DFT results

| Crystal | Symmetry | Case | Functional | Remark | Result |
|---|---|---|---|---|---|
| La2Cu2O5 | Cm | - | HISS | - | largest spin moment on one atom 0.799 μB |
| ordered Hf0.5Zr0.5STe | Cm | - | r2SCAN+D3(BJ) | - | volume 27.1 Å³/atom |
| Mg5TiIr6 | Immm | (001) surface, 19.5 Å film | PET-OMAD-S (machine-learned potential) | - | surface energy 1.80 J/m2 |
| orthorhombic CaTiO3 | - | vanadium replacing Ti, sublattice concentration 1/8 | r2SCAN meta-GGA | - | net spin moment of the cell 1 μB; largest spin moment on one atom 0.797 μB |
| Pb2O3 | - | slab model of the (001) surface, around 9 angstroms thick, outermost lead swapped out for germanium | HSE06 hybrid DFT | - | electron affinity 5.33 eV |
| K2WCl4Br2 | I4/m | neutral W-on-Br antisite defect, simulation box of 36 atoms | r2SCAN meta-GGA | - | mean outward shift of the defect site's first shell of neighbours -1.522 Å; largest shift of a host atom 1.522 Å |
| HfCoAl5 | P4/mmm | neutral Co-on-Al antisite defect (12-fold site), simulation box of 28 atoms | TM | - | density of states within about 0.4 eV of the Fermi level 0.352 states/eV per atom |
| Ba3Ga2(1 1 0) slab | C2/c | 18.4-Å-thick slab | HSE06 hybrid DFT | doubtful: it includes the strain energy of another functional's geometry | surface energy 0.37 J/m2 |
| LaRhPdIn2(1 0 0) slab | P4/nmm | 6.8-Å-thick slab | DFT (PBEsol) | - | surface energy 1.11 J/m2 |
| NiCu | P6_3/mmc | neutral Cu vacancy, simulation box of 36 atoms | DFT (PBEsol) | - | density of states within about 0.4 eV of the Fermi level 1.269 states/eV per atom |
| CuSO3 | C2/m | neutral O vacancy (3-fold site), simulation box of 30 atoms | HSE03 | - | calculated widest gap near the Fermi level 1.762 eV; calculated gap between filled and empty levels 0.913 eV; net spin moment of the cell 0.000 μB; largest spin moment on one atom 0.721 μB |
| Hf3Rh2PdAl3(10-10) slab | P-62m | 18.5-Å-thick slab | HSE06 hybrid DFT | doubtful: it includes the strain energy of another functional's geometry | surface energy 2.25 J/m2 |
| LaRh6Se8 | R-3 | B replacing Se (3-fold site), sublattice concentration 1/16 | r2SCAN+SOC | doubtful: it includes the strain energy of another functional's geometry | substitution energy 1.98 eV |
| ZrSn2S2Se4 | C2/m | 2D sheet, layer count 1 | r2SCAN+D3(BJ) | - | formation energy -0.75 eV/atom |
| K2VBr6 | Fm-3m | (111) surface, 11.7 Å film | r2SCAN+D3(BJ)-ATM | doubtful: the run may have ended in a false, metastable or unconverged electronic or spin state | work function 5.98 eV |
| Cd3O2S | Cc | - | HSE06 hybrid DFT | - | calculated band gap 1.15 eV |